Calculated properties

HSE06 predicts that Ca16Zr6TiSn9N32 (space group C2/m) (carriers: electrons) has a minimum direct CB1–CB2 splitting near the CBM (HSE06, up to 5 eV) of 0.00 eV. HSE06 gives SrCa2Co3N3 (space group Cmmm, orthorhombic) (carriers: electrons) (remark: without spin-orbit coupling) a minimum direct CB1–CB2 splitting near the CBM (HSE06, up to 5 eV) of 0.03 eV. HSE06 gives Cu2ZrTe2Se (space group C2/m, monoclinic) a minimum direct CB1–CB2 splitting near the CBM (HSE06, up to 5 eV) of 0.47 eV. HSE06 gives GaSi4As (space group P63mc) a minimum direct CB1–CB2 splitting near the CBM (HSE06, up to 5 eV) of 0.03 eV and a limited density-of-states mass m_d for electrons with the HSE06 hybrid functional of 1.57 m0. HSE06 predicts that BeGaNS (space group R3m, rhombohedral) has a minimum direct CB1–CB2 splitting near the CBM (HSE06, up to 5 eV) of 1.29 eV. HSE06 gives KLi2YP2 (space group P-3m1, trigonal) a minimum direct CB1–CB2 splitting near the CBM (HSE06, up to 5 eV) of 1.27 eV and a limited density-of-states mass m_d for electrons with the HSE06 hybrid functional of 3.62 m0. HSE06 predicts that GaAl2Si2As3 (space group R3m, rhombohedral) has a minimum direct CB1–CB2 splitting near the CBM (HSE06, up to 5 eV) of 0.27 eV and a limited density-of-states mass m_d for electrons with the HSE06 hybrid functional of 1.49 m0. HSE06 predicts that CuPS (space group P31) (carriers: electrons) has a minimum direct CB1–CB2 splitting near the CBM (HSE06, up to 5 eV) of 0.01 eV and a limited density-of-states mass m_d for electrons with the HSE06 hybrid functional of 1.30 m0. HSE06 predicts that Be3Sn2P4Se (space group P1, triclinic) has a minimum direct CB1–CB2 splitting near the CBM (HSE06, up to 5 eV) of 0.14 eV.